Computed values

Ti–VO–Sc complex (threefold O site) in HfO2 at Δμ(O) = −1.7 eV; VASP (HSE06 single points, Freysoldt); first-electron trap depth: 2.17 eV; correlation energy (U): 0.639 eV; binding energy: 1.44 eV
O3-sodium cobalt oxide; r²SCAN+rVV10; atomic volume: 9.2 Å³ per atom
GaAcO3 (R-3c); r²SCAN; magnetic moment per atom: 0.00 μ_B/atom
NaTl2F4 (C2/m), (11-1) surface; r²SCAN+rVV10; surface energy γ: 0.32 J/m2
AlB2-type Ga2Ba; PBE; atomic volume: 29.5 Å³ per atom
SnGaBa (P6_3/mmc); r²SCAN+rVV10; magnetic moment per atom: 0.00 μ_B/atom
SnGaIrLaSi (P4/nmm); r²SCAN; formation energy per atom: -0.75 eV atom⁻¹
CoFeYSi2(001) (I-4m2); learned potential, on a structure that it relaxed and DFT didn't; hydrogen adatom adsorption energy Ead predicted by an ML potential on its own relaxed structure: -0.30 eV; nitrogen adatom adsorption energy Ead predicted by an ML potential on its own relaxed structure: -1.33 eV; MLIP adsorption energy difference (H minus N) at MLIP-optimized geometries: 1.04 eV
BAs doped to 10^19.6 cm⁻³ with beryllium, grown at 900 °C in 10^−1 bar of hydrogen with the anion chemical potential a fraction 0.5 of the way from the anion-poor to the anion-rich limit, and subsequently annealed at 700 °C; our DFT code (r²SCAN); log10 p (cm^-3): 19.60; acceptor ionisation energy: 0.0464 eV; log10 of the solid solubility limit in atoms/cm³: 19.52; supersaturation Δμ: 0.0370 eV
LaLiO2 (P2_1/c); r²SCAN; magnetic moment per atom: 0.00 μ_B/atom
ZnEuAsF (P4/nmm); r²SCAN, with faces that a learned potential relaxed and DFT didn't; energy of formation of a 5 nm nanocrystal based on surface slabs optimised with an ML potential instead of DFT: -1.956 eV atom⁻¹
GdNaCs4O4 (I222); r²SCAN; mass density: 5.21 g cm⁻³; cohesive energy per atom: 3.73 eV atom⁻¹